According to RPA@r2SCAN, CsRbPdH4 in I-4m2 has a ΔH$_{mix}$ relative to Rb$_2$PdH$_4$ (I4/mmm) and Cs$_2$PdH$_4$ (I4/mmm) of 8.781 meV per atom.